Crystal & Space group & System & Theory & Density of states within about 0.2 eV of the Fermi level [states/eV per atom] \\
\hline
Rb2TcBr2I4(001) surface & C2/m & film thickness 12.6 Å & HISS & 0.491 \\